compound & symmetry & theory & remark & result & measured \\
\hline
BaLa$_{2}$ZnO$_{5}$ & I4/mcm & GGA-PBEsol & without LO-TO splitting & ω$_{max}$(Γ) 618 cm⁻¹ & - \\
LiBiMgO$_{4}$ & Imma & r²SCAN & - & net magnetic moment μ 0.00 μB per atom & - \\
KAuTe & Pmma & r²SCAN & - & static dielectric constant 10.3 & - \\
Sr$_{6}$HgRe$_{12}$O$_{48}$ & P222 & r²SCAN & - & volume 19.8 Å^3/atom & - \\
LuRh$_{3}$Be$_{2}$ & P6/mmm & r²SCAN & - & volume 13.8 Å^3/atom & - \\
zinc-blende MnSe & F-43m & r2SCAN+rVV10 & - & formation energy per atom -0.91 eV atom⁻¹ & MnSe (α, Fm-3m): formation enthalpy = -177.9 kJ/mol (298.15 K, evaluated from high-temperature and solubility data) \\
Rb$_{2}$OTe & P31m & an independent-particle absorption spectrum (r2SCAN, shifted to HSE06's gap) & - & birefringence at 589 nm 0.056; index of refraction at 589 nm 2.07; theoretical absorption onset relative to the band gap 0.00 eV & - \\
KTa3S6 & P-62m & vdW-DF3-opt2 & - & net magnetic moment μ 0.00 μB per atom & - \\
LiMgCdIn & I4/mmm & r2SCAN, for the best-conducting or the mean polarisation & - & E$_{pl}$ of the lowest plasmon mode (best-conducting or average polarization) 10.85 eV & - \\
BaPb$_{2}$Sb$_{2}$As$_{2}$ & R$\bar{3}$m & r²SCAN & - & volume 32.4 Å^3/atom & - \\
calcium bromide chloride & Pmn2$_{1}$ & r2SCAN+rVV10 & - & theoretical E$_{g}$^dir 4.63 eV & - \\
mercurous tungstate & P2/c & r2SCAN+rVV10 & - & D$_{calc}$ 8.24 g/cm3; decomposition energy (negative if stable) 86 meV atom⁻¹; crystal binding energy relative to isolated atoms 4.47 eV atom⁻¹ & - \\
In$_{3}$ICl$_{2}$ & P2$_{1}$/m & r2SCAN+rVV10 & - & net magnetic moment μ 0.00 μB per atom & - \\
TcRhSi2 & P21 & time-dependent LDA & - & energy of the dominant peak in the electron energy-loss spectrum from time-dependent DFT 23.0 eV & - \\
SrPdH$_{3}$ & Pm$\bar{3}$m & GGA-PBEsol & - & volume 10.9 Å^3/atom & - \\
lithium metathiogermanate & Cc & r²SCAN & - & volume 20.3 Å^3/atom & - \\